- Al2NP (R3m, #160): CHGNet 0.3.0 (machine-learned potential) (remark: doubtful: it relaxed to a cell whose proportions differ from the given one's by over 8%) V/N 15.0 Å³ per atom